Simulation summary

diamond-cubic germanium (#227), substitutional sulfur atom next to a substitutional indium atom, at the measured lattice, charge 0, spin 1/2, about C3v symmetry, nucleus: Ge with 3 Ge at 2.45 Å and 1 S at 2.47 Å, with the most spin, mean of 3 alike
functional: DFT-HSE06
remark: the cell is far too small for this state; sensitive to the k-mesh; the isotropic part lacks core polarization
principal ⁷³Ge hyperfine value (smallest in size): -49.2 MHz
principal ⁷³Ge hyperfine value (middle in size): -49.4 MHz
principal ⁷³Ge hyperfine value (largest in size): -67.0 MHz